With rVV10, we obtain for rhombohedral CdLiAs [R-3m, #166] a lowest zone-center optical phonon frequency (negative if imaginary) of 33.03 cm-1.

Calculations on AlB2N2P [I-4m2] with LDA yield a lowest zone-center optical phonon frequency (negative if imaginary) of 283.9 cm-1.